Computed values

When Ir3InB (R-3m) is calculated with MACE-MPA-0 (machine-learned potential), the bulk modulus is 187 GPa.

We ran GFN1-xTB (tight binding) on TaW6 (C2/m) and found that its bulk modulus is 309 GPa.